Compound & System & Method & Remark & WF [eV] \\
\hline
Hf$_3$S$_2$Se$_2$Te$_2$ & 2D sheet & DFT (PBEsol) & - & 5.00 \\
PbCl$_2$ (lead dichloride) & Te dopant on a Cl site (Te$_{Cl}$) in a sheet, 12.5% Te doping & RPBE & doubtful & 6.29 \\